DFT results

Within DFT (r2SCAN), V_O–Cl complex near the a-HfO<sub>2</sub>/a-InGa<sub>3</sub>Zn<sub>2</sub>O<sub>8</sub> interface (0.2 Å from interface 1 on the amorphous HfO<sub>2</sub> side) (remark: one site in one model; shallow levels aren't counted) is found to have a charge state stable throughout the band gap of amorphous InGa<sub>3</sub>Zn<sub>2</sub>O<sub>8</sub> of 1 e.
Within HISS, interstitial hydrogen near the interface between amorphous Al<sub>2</sub>O<sub>3</sub> and the underlying amorphous InGa<sub>3</sub>Zn<sub>2</sub>O<sub>8</sub> (2.4 Å deep in the amorphous Al<sub>2</sub>O<sub>3</sub> measured from interface #2, number of bonds: 1 to O for charge +1 e, 2 to Al for charge -1 e) (remark: one site in one model; shallow levels aren't counted) is found to have a charge state stable throughout the band gap of amorphous InGa<sub>3</sub>Zn<sub>2</sub>O<sub>8</sub> of 1 e.